First-principles data

[HSE06 ΔSCF on r²SCAN+rVV10 geometries] fluorinated anatase TiO2(101), with 5.2 terminal F and 5.2 bridging F per nm², O atom (in Cl2MoO2; bonded to Mo) of reacted MoO2Cl2 (turned into Cl2FMoO2 (with F from the slab, on F and Ti)), coverage 0.86 per nm² (remark: not checked against measurements; other products may be lower): O 1s core-level shift (CLS) from the line of O bound to Mo in gas-phase MoO2Cl2 = 0.39 eV
[r²SCAN ΔSCF] A-type lanthanum sesquioxide, H(i)–Hf(La) pair, charge 0, on the O site with 4 La at 2.37 to 2.45 Å, atom: O with 4 La at 2.31 to 2.59 Å and 3 O at 2.86 to 2.87 Å, part of the defect (remark: such values missed their lab check): O 1s core-level shift with respect to the site-averaged pristine bulk value = -0.17 eV, initial-state contribution to the O 1s core-level shift relative to the average over O sites in the perfect crystal = -0.32 eV, final-state contribution to the O 1s core-level shift relative to the average over O sites in the perfect crystal = 0.15 eV
[HSE06 ΔSCF on r²SCAN geometries] amorphous In-Zn mixed oxide with a molar In-to-Zn ratio of 1:3, O atom (of a hydroxyl; neighbours Zn at 2.09 Å (which has 4 O), In at 2.19 Å (6 O), In at 2.34 Å (6 O); H at 0.986 Å; 0.99 Å from the defect) at interstitial H (charge +1; as a hydroxyl; nearest metals Zn at 2.4 Å, Zn at 2.4 Å, Zn at 2.6 Å, In at 2.6 Å and In at 2.9 Å) (remark: a learned potential made the glass; without the cell's charged background, about 0.2 eV higher per unit of positive charge): oxygen 1s core-level binding energy minus its mean value in the film without defects = 1.90 eV
[HSE06 ΔSCF on r²SCAN geometries] amorphous Ga-Zn mixed oxide with a molar Ga-to-Zn ratio of 1:1, O atom (neighbours Ga at 1.85 Å (which has 4 O), Zn at 1.89 Å (4 O), Zn at 1.98 Å (4 O), Ga at 2.17 Å (5 O); 2.5 Å from the defect) at interstitial H (charge -1; as H on metal; nearest metals Ga at 1.6 Å, Zn at 2.2 Å, Ga at 2.5 Å, Zn at 2.9 Å and Zn at 3.0 Å) (remark: not checked against measurements; a learned potential made the glass; usually not the lowest form at this charge; without the cell's charged background, about 0.2 eV higher per unit of positive charge): oxygen 1s core-level binding energy minus its mean value in the film without defects = 0.46 eV
[r²SCAN ΔSCF on HSE06 geometries] HfO2/SiO2/(001) Si heterostructure, O atom (bonded to 3 Hf at 2.03 to 2.17 Å; 5.2 Å from the defect's centre; 1.1 Å into the amorphous HfO2 from the SiO2/HfO2 interface nearest the channel's upper face) at an O vacancy (charge 0; 0.1 Å into the amorphous SiO2 from the SiO2/HfO2 interface nearest the channel's upper face) in a stack (remark: atoms' shifts narrowly missed their lab check; one small model of the interface; includes this model's interface dipole): O 1s core-level shift relative to the mean binding energy inside the defect-free amorphous SiO2 on the channel's upper face = -1.57 eV
[LAK ΔSCF on r²SCAN geometries] amorphous multicomponent oxide with In, Ga and Zn cations in a mole ratio of 1:4:1, O atom (neighbours Ga at 1.81 Å (which has 4 O), Zn at 1.99 Å (4 O), In at 2.26 Å (5 O); 2.53 Å from the defect) at an O vacancy holding two H (charge 0; as two H on metals; the missing O was bonded to 1 In, 1 Ga and 1 Zn; nearest metals Zn at 2.1 Å, Ga at 2.2 Å, In at 2.6 Å, Ga at 2.8 Å and Zn at 3.1 Å) (remark: not checked against measurements; a learned potential made the glass): oxygen 1s core-level binding energy minus its mean value in the film without defects = -0.72 eV
[r²SCAN ΔSCF] amorphous In-Ga-Zn oxide (In:Ga:Zn = 2:1:2), O atom (neighbours Ga at 1.88 Å (which has 4 O), In at 2.06 Å (4 O), In at 2.23 Å (6 O); 1.68 Å from the defect) at an O vacancy (charge +2; the missing O was bonded to 1 In, 1 Ga and 1 Zn; nearest metals Ga at 1.9 Å, Zn at 2.0 Å, In at 2.6 Å, Ga at 3.3 Å and Ga at 3.3 Å) (remark: not checked against measurements; a learned potential made the glass; includes a lasting rearrangement of the glass; without the cell's charged background, about 0.2 eV higher per unit of positive charge): oxygen 1s core-level binding energy minus its mean value in the film without defects = 0.20 eV
[HSE06 ΔSCF] all-amorphous Al2O3-on-In3GaZn2O8 stack, O atom (bonded to 1 H at 0.97 Å and 2 Al at 1.79 to 1.85 Å; bonded to the added H; 3.8 Å into the amorphous Al2O3 from the interface) at an O vacancy with added H (charge +3; 4.7 Å into the amorphous Al2O3 from the interface) in a stack (remark: atoms' shifts narrowly missed their lab check; one small model of the interface; includes a wider rearrangement of the stack; atoms move off their sites; the passivant doesn't stay bonded at the defect): ΔE_B(O 1s) relative to the same atom in the defect-free system = 2.79 eV
[r²SCAN ΔSCF] amorphous In-Zn mixed oxide with a molar In-to-Zn ratio of 1:2, O atom (neighbours Zn at 1.92 Å (which has 4 O), In at 2.08 Å (4 O), In at 2.15 Å (5 O), Zn at 2.19 Å (5 O); 3.19 Å from the defect) at interstitial H (charge -1; as H on metal; nearest metals In at 1.8 Å, Zn at 1.9 Å, Zn at 2.1 Å, In at 2.9 Å and In at 2.9 Å) (remark: not checked against measurements; a learned potential made the glass; usually not the lowest form at this charge; without the cell's charged background, about 0.2 eV higher per unit of positive charge): oxygen 1s core-level binding energy minus its mean value in the film without defects = -0.02 eV
[HSE06 ΔSCF] Al2O3/Al0.25Ga0.75N(0001), O atom (bonded to 3 Al at 1.71 to 1.83 Å; 4.4 Å from the defect's centre; 5.0 Å into the amorphous Al2O3 from the interface at the Ga face (0001) of Al0.25Ga0.75N) at an O vacancy (charge +2; 3.6 Å into the amorphous Al2O3 from the interface at the Ga face (0001) of Al0.25Ga0.75N) in a stack (remark: atoms' shifts narrowly missed their lab check; one small model of the interface; the glass has partly ordered; includes a wider rearrangement of the stack): ΔE_B(O 1s) relative to the same atom in the defect-free system = 0.63 eV
[PBEsol ΔSCF on r²SCAN+rVV10 geometries] OH-terminated m-HfO2(-111) (terminal OH: 2.3 nm⁻², bridging OH: 2.3 nm⁻²), O atom (bonded to C) of intact adsorbed RuCpEt(CO)2, coverage = 0.76/nm2 (remark: not checked against measurements): core-level O 1s binding-energy shift (relative to O bonded to C in gaseous RuCpEt(CO)2) = -0.04 eV
[HSE06 ΔSCF on r²SCAN geometries] 4H-carborundum [P6_3mc, No. 186], O(i)–Ti(Si) pair, 4H polytype, charge -2, on the Si site with 4 C at 1.88 to 1.89 Å, atom: O with 3 Si at 1.77 to 1.80 Å, 1 Ti at 1.90 Å and 3 C at 2.29 to 2.31 Å, part of the defect (remark: such values missed their lab check): O 1s binding energy minus that of oxygen substituting for carbon in charge state +2 = -4.67 eV
[PBEsol ΔSCF on r²SCAN+rVV10 geometries] hydroxylated α-cristobalite SiO2(101) (single silanols, 4.9 OH/nm²), O atom (in C4H13N2O3Si; bonded to O and Si) of the adsorbed product of the step O-SiH(NMe2)2* + O3 → O-Si(NMe2)2(OOOH)* (earlier: SiH(NMe2)3 binds at O-H and loses NMe2 as HNMe2), coverage = 0.61/nm2 (remark: not checked against measurements; the product may have lower forms; less sure, as electrons probably drifted into a level that the hole pulls down): O 1s core-level shift (CLS) from O bonded to O in the free O3 molecule = -3.29 eV
[LAK ΔSCF on r²SCAN geometries] amorphous multicomponent oxide with In, Ga and Zn cations in a mole ratio of 2:1:3, O atom (neighbours Ga at 1.90 Å (which has 4 O), Zn at 1.91 Å (4 O), In at 2.08 Å (5 O); 3.68 Å from the defect) at interstitial H (charge -1; as H on metal; nearest metals Zn at 1.7 Å, Ga at 1.8 Å, In at 2.6 Å, Ga at 3.0 Å and Zn at 3.0 Å) (remark: not checked against measurements; a learned potential made the glass; usually not the lowest form at this charge; without the cell's charged background, about 0.2 eV higher per unit of positive charge): oxygen 1s core-level binding energy minus its mean value in the film without defects = -0.25 eV
[HSE06 ΔSCF] all-amorphous HfO2-on-InGa3Zn2O8 stack, O atom (bonded to 3 Ga at 1.86 to 1.87 Å; 2.9 Å from the defect's centre; 3.3 Å into the amorphous InGa3Zn2O8 from the interface) at an O vacancy with added F (charge +1; 1.1 Å into the amorphous InGa3Zn2O8 from the interface) in a stack (remark: atoms' shifts narrowly missed their lab check; one small model of the interface; includes a wider rearrangement of the stack): core-level shift (CLS) of O 1s from its mean binding energy inside the pristine (defect-free) amorphous InGa3Zn2O8 = 0.82 eV
[HSE06 ΔSCF on r²SCAN geometries] magnesium monoxide, Na(Mg)–B(Mg) pair, charge 0, atom: O with 1 B at 1.40 Å, 3 Mg at 2.14 to 2.25 Å and 1 Na at 2.24 Å, 1.4 Å from the defect (remark: such values missed their lab check): ΔBE(O 1s) vs. defect-free bulk = 1.64 eV
[HSE06 ΔSCF on r²SCAN geometries] amorphous Ga-Zn mixed oxide with a molar Ga-to-Zn ratio of 5:1, O atom (of a hydroxyl; neighbours Ga at 1.86 Å (which has 5 O), Ga at 1.94 Å (5 O); H at 0.997 Å; 1.0 Å from the defect) at interstitial H (charge +1; as a hydroxyl; nearest metals Ga at 2.3 Å, Ga at 2.3 Å, Ga at 2.5 Å, Ga at 3.3 Å and Ga at 3.3 Å) (remark: a learned potential made the glass; without the cell's charged background, about 0.2 eV higher per unit of positive charge): oxygen 1s core-level binding energy minus its mean value in the film without defects = 1.15 eV
[PBEsol ΔSCF on HSE06 geometries] Al2O3/4H-SiC(0001) interface, O atom (bonded to 4 Al at 1.88 to 2.02 Å; 4.5 Å from the defect's centre; 2.8 Å into the amorphous Al2O3 from the interface at the Si face (0001) of 4H-SiC) at interstitial H (charge +1; 1.2 Å into the amorphous Al2O3 from the interface at the Si face (0001) of 4H-SiC) in a stack (remark: atoms' shifts narrowly missed their lab check; one small model of the interface): ΔE_B(O 1s) relative to the same atom in the defect-free system = 0.26 eV, initial-state term of ΔE_B(O 1s) relative to the same atom in the defect-free model = 0.26 eV, contribution of final-state screening to the oxygen 1s XPS shift compared with the same atom without the defect = 0.00 eV
[LAK ΔSCF on r²SCAN geometries] amorphous In-Ga mixed oxide with a molar In-to-Ga ratio of 1:2, O atom (neighbours Ga at 1.87 Å (which has 4 O), In at 2.06 Å (7 O), In at 2.18 Å (6 O); 3.84 Å from the defect) at an O vacancy (charge 0; the missing O was bonded to 1 In and 2 Ga; nearest metals Ga at 1.5 Å, In at 1.5 Å, Ga at 2.5 Å, Ga at 3.3 Å and In at 3.4 Å) (remark: not checked against measurements; a learned potential made the glass): oxygen 1s core-level binding energy minus its mean value in the film without defects = 0.06 eV
[HSE06 ΔSCF on r²SCAN geometries] amorphous multicomponent oxide with In, Ga and Zn cations in a mole ratio of 5:1:6, O atom (neighbours Zn at 2.03 Å (which has 5 O), In at 2.15 Å (5 O), In at 2.16 Å (6 O), In at 2.21 Å (5 O)), melt-quench model no. 5, without defects (remark: not checked against measurements; a learned potential made the glass): oxygen 1s core-level binding energy minus its mean value in the film without defects = 0.13 eV
[LAK ΔSCF on r²SCAN geometries] monoclinic HfO2(001) slab confined between the (001) faces of two TaC electrodes, O atom (bonded to 2 Hf at 1.96 to 1.98 Å with an angle of 107°; 2.3 Å from the defect's centre; 3.4 Å into the monoclinic HfO2(001) from the electrode's outer plane) at an O vacancy (2.1 Å into the monoclinic HfO2(001) from the electrode's outer plane) in a stack (remark: atoms' shifts narrowly missed their lab check; one small model of the interface; the stack has a lower, rebuilt form; atoms move off their sites): ΔE_B(O 1s) relative to the same atom in the defect-free system = -0.71 eV
[PBEsol ΔSCF on HSE06 geometries] Al2O3 on GaN(0001), O atom (bonded to 1 H at 0.98 Å and 2 Al at 1.85 to 1.89 Å; bonded to the added H; 5.1 Å into the amorphous Al2O3 from the interface at the N face (000-1) of GaN) at interstitial H (charge +1; 5.3 Å into the amorphous Al2O3 from the interface at the N face (000-1) of GaN) in a stack (remark: atoms' shifts narrowly missed their lab check; one small model of the interface; the glass has partly ordered; includes a wider rearrangement of the stack): ΔE_B(O 1s) relative to the same atom in the defect-free system = 2.22 eV, initial-state term of ΔE_B(O 1s) relative to the same atom in the defect-free model = 1.73 eV, contribution of final-state screening to the oxygen 1s XPS shift compared with the same atom without the defect = 0.49 eV
[PBEsol ΔSCF on r²SCAN+rVV10 geometries] hydrogen-passivated Ge(100)-2×1 surface with a single H on every dimer atom, O atom (in HO3; bonded to O, and to Ge of the surface) of reacted O3 (turned into HO3 (with H from the slab, on Ge)), coverage = 0.78/nm2 (remark: not checked against measurements; other products may be lower; less sure, as electrons probably drifted into a level that the hole pulls down): O 1s core-level shift (CLS) from O bonded to O in the free O3 molecule = -5.24 eV
[PBEsol ΔSCF on r²SCAN+rVV10 geometries] clean Pd(111) surface, O atom (bonded to H and C; donating an H bond to O) of intact adsorbed acetylacetone (enol), coverage = 0.95/nm2 (remark: not checked against measurements): core-level O 1s binding-energy shift (relative to O bonded to H and C in gaseous Hacac, after adding the adsorbate-free surface's work function) = -1.19 eV
[PBEsol ΔSCF on r²SCAN geometries] orthorhombic Hf0.5Zr0.5O2 between W(001) electrodes with 6.0 more O per nm², O atom (bonded to 1 Zr at 2.12 Å, 2 W at 2.15 to 2.17 Å and 1 La at 2.53 Å; bonded to the added La; 1.5 Å outside the electrode's outer plane that the polarization points towards) at La on Zr's site (2.7 Å into the orthorhombic Hf0.5Zr0.5O2 from the electrode's outer plane that the polarization points towards) in a stack (remark: atoms' shifts narrowly missed their lab check; one small model of the interface; the stack has a lower, rebuilt form; includes a wider rearrangement of the stack): ΔE_B(O 1s) relative to the same atom in the defect-free system = 0.46 eV, initial-state term of ΔE_B(O 1s) relative to the same atom in the defect-free model = 0.61 eV, contribution of final-state screening to the oxygen 1s XPS shift compared with the same atom without the defect = -0.15 eV
[HSE06 ΔSCF on r²SCAN+rVV10 geometries] surface-hydroxylated (0001) α-Al2O3 (areal density of bridging OH = 15.3 nm⁻²), O atom (in C4H10AlO4; bonded to 2 O) of the adsorbed product of the step O-AlMe(OiPr)* + O3 → O-AlMe(OCMe2-OOOH)* (earlier: AlMe2(OiPr) monomer binds at O-H and loses Me as CH4), coverage = 0.73/nm2 (remark: not checked against measurements; the product may have lower forms; less sure, as electrons probably drifted into a level that the hole pulls down): O 1s BE shift relative to gas-phase O3, O bonded to 2 O = -8.46 eV
[r²SCAN ΔSCF] monoclinic zirconium(IV) oxide, Va(O)–Y(Zr) pair, charge -1, on the O site with 3 Zr at 2.05 to 2.16 Å, atom: O with 2 Zr at 2.00 to 2.11 Å and 1 Y at 2.16 Å, 2.2 Å from the defect (remark: such values missed their lab check): oxygen 1s core-electron binding energy minus its value at the same site in the defect-free lattice = -0.37 eV, O 1s core-level shift with respect to the site-averaged pristine bulk value = -0.60 eV, initial-state O 1s binding-energy shift with respect to the corresponding site in the pristine crystal = -0.41 eV, final-state relaxation contribution to the O 1s BE shift from the perfect-lattice value at the same site = 0.04 eV
[HSE06 ΔSCF on r²SCAN geometries] amorphous In-Zn mixed oxide with a molar In-to-Zn ratio of 1:1, O atom (neighbours Zn at 1.97 Å (which has 4 O), In at 2.09 Å (4 O), In at 2.16 Å (6 O), Zn at 2.23 Å (4 O); 2.84 Å from the defect) at an O vacancy (charge 0; the missing O was bonded to 3 In; nearest metals In at 2.0 Å, In at 2.3 Å, In at 2.6 Å, Zn at 3.2 Å and Zn at 3.3 Å) (remark: not checked against measurements; a learned potential made the glass; it may ionize in a larger cell): oxygen 1s core-level binding energy minus its mean value in the film without defects = 0.07 eV
[PBEsol ΔSCF on r²SCAN geometries] TiN(001)/m-ZrO2(010)/TiN(001) (+5.5 O/nm²), O atom (bonded to 1 Mg at 1.99 Å and 2 Zr at 2.00 to 2.05 Å; bonded to the added Mg; 4.2 Å into the monoclinic ZrO2(010) from the electrode's outer plane) at Mg on Zr's site (3.2 Å into the monoclinic ZrO2(010) from the electrode's outer plane) in a stack (remark: atoms' shifts narrowly missed their lab check; one small model of the interface; includes a wider rearrangement of the stack): ΔE_B(O 1s) relative to the same atom in the defect-free system = -0.16 eV, initial-state term of ΔE_B(O 1s) relative to the same atom in the defect-free model = -0.37 eV, contribution of final-state screening to the oxygen 1s XPS shift compared with the same atom without the defect = 0.21 eV
[HSE06 ΔSCF] SiO2 on strained Si0.5Ge0.5(001) lattice-matched in plane to Si, O atom (bonded to 2 Si at 1.63 to 1.65 Å with an angle of 132°; 3.3 Å from the defect's centre; 1.8 Å into the amorphous SiO2 from the interface) at an O vacancy (charge 0; 0.4 Å into the Si0.5Ge0.5 from the interface) in a stack (remark: atoms' shifts narrowly missed their lab check; one small model of the interface; the alloy is an ordered stand-in): ΔE_B(O 1s) relative to the same atom in the defect-free system = 0.04 eV
[r²SCAN ΔSCF] amorphous Ga2O3, O atom (of a hydroxyl; neighbours Ga at 1.96 Å (which has 5 O), Ga at 1.99 Å (5 O); H at 0.988 Å; 0.99 Å from the defect) at interstitial H (charge -1; as a hydroxyl; nearest metals Ga at 2.4 Å, Ga at 2.6 Å, Ga at 2.6 Å, Ga at 2.7 Å and Ga at 2.8 Å) (remark: a learned potential made the glass; metals trap two of the electrons; includes a lasting rearrangement of the glass; without the cell's charged background, about 0.2 eV higher per unit of positive charge): oxygen 1s core-level binding energy minus its mean value in the film without defects = 0.11 eV
[r²SCAN ΔSCF] amorphous Al2O3 between TiN(001) electrodes, O atom (bonded to 3 Al at 1.73 to 1.82 Å; 2.6 Å from the defect's centre; 3.7 Å into the amorphous Al2O3 from the electrode's outer plane) at N on O's site (2.1 Å into the amorphous Al2O3 from the electrode's outer plane) in a stack (remark: atoms' shifts narrowly missed their lab check; one small model of the interface; the stack has a lower, rebuilt form; the shift's zero is unsure by a few tenths of an eV): O 1s core-level shift relative to the mean binding energy 3 to 5.5 Å from the metal in defect-free amorphous Al2O3 = -0.38 eV